{"formula": "In₆Y", "case": "(100) film, about 10 Å thick, with Zn for the outermost In", "xc": "HSE06", "workfunction [eV]": 3.84}
{"formula": "La₆GeSe₅", "sg": "C2/m", "case": "(010)-oriented surface, 6.4 Å film", "xc": "r2SCAN", "remark": "doubtful", "workfunction [eV]": 2.31}
{"formula": "Ti₂CO", "case": "(110) film, about 8 Å thick, with Ni for the outermost Ti", "xc": "HISS", "remark": "doubtful: this k-mesh is coarse for a metal", "workfunction [eV]": 5.52}
{"formula": "Au2Al", "sg": "Cmc21", "case": "(010) surface, 13.3 Å film", "xc": "PBEsol", "workfunction [eV]": 4.75}
{"formula": "NiCoAs", "sg": "Pnma", "case": "(010)-oriented surface, 3.5 Å film", "xc": "v2-sregTM", "workfunction [eV]": 4.50}
{"formula": "ZnScLa₂", "sg": "P4mm", "case": "(110)-oriented surface, 10.0 Å film", "xc": "HSE06", "workfunction [eV]": 2.94}
{"formula": "Zr₂HfN", "sg": "Immm", "case": "(010)-oriented surface, 10.9 Å film", "xc": "optB88-vdW", "workfunction [eV]": 3.60}
{"formula": "Rh₆Sc₂B", "sg": "Fm3̄m", "case": "(111)-oriented surface, 18.3 Å film", "xc": "HSEsol", "workfunction [eV]": 4.49}
{"formula": "Pt₂MoSi₂Ge", "case": "(010) film, about 9 Å thick (on the ordered crystal's own axes)", "xc": "optB88-vdW", "workfunction [eV]": 4.47}
{"formula": "BiO₂", "sg": "C2/c", "case": "(110)-oriented surface, 5.9 Å film", "xc": "r2SCAN+D3(BJ)", "workfunction [eV]": 5.62}
{"formula": "WPd12", "sg": "Im-3", "case": "(001) surface, 11.0 Å film", "xc": "vdW-DF3-opt2", "workfunction [eV]": 5.27}
{"formula": "Fe₃VZr₂", "sg": "P6₃/mmc", "case": "(101̄0)-oriented surface, 4.3 Å film", "xc": "r2SCAN", "remark": "doubtful", "workfunction [eV]": 3.45}